{"compound": "monoclinic tantalum titanium vanadium silicide (Ta2TiVSi8)", "space_group": "Cm, no. 8", "method": "PBE", "density of states within about 0.4 eV of the Fermi energy [states/eV per atom]": 0.467}
{"compound": "monoclinic tantalum niobium nitride (Ta5NbN6)", "space_group": "Cm, no. 8", "system": "neutral tantalum vacancy (VTa) (site 3 of 4), 24-site supercell", "method": "r2SCAN", "remark": "doubtful", "density of states within about 0.4 eV of the Fermi energy [states/eV per atom]": 0.233}
{"compound": "Th3In5", "space_group": "Cmcm", "method": "r2SCAN", "density of states within about 0.4 eV of the Fermi energy [states/eV per atom]": 0.490}
{"compound": "cubic gallium niobium selenide (GaNb4Se8)", "space_group": "F-43m, no. 216", "system": "neutral gallium on the niobium site (GaNb), 26-site supercell", "method": "LDA", "density of states within about 0.4 eV of the Fermi energy [states/eV per atom]": 0.458}
{"compound": "monoclinic ordered W0.75Mo0.25Te2", "space_group": "Pm, no. 6", "method": "r2SCAN", "density of states within about 0.4 eV of the Fermi energy [states/eV per atom]": 0.265}
{"compound": "cubic lithium silicide (Li15Si4)", "space_group": "I-43d, no. 220", "system": "arsenic-on-silicon substitution (AsSi), 1-in-8 replacement", "method": "WC", "remark": "doubtful", "density of states within about 0.4 eV of the Fermi energy [states/eV per atom]": 0.186}
{"compound": "rock-salt HfC", "space_group": "Fm-3m", "system": "neutral Hf vacancy, 32-atom cell", "method": "PBE", "density of states within about 0.4 eV of the Fermi energy [states/eV per atom]": 0.247}
{"compound": "orthorhombic titanium diarsenide", "space_group": "Pnnm, no. 58", "method": "LDA", "density of states within about 0.4 eV of the Fermi energy [states/eV per atom]": 0.291}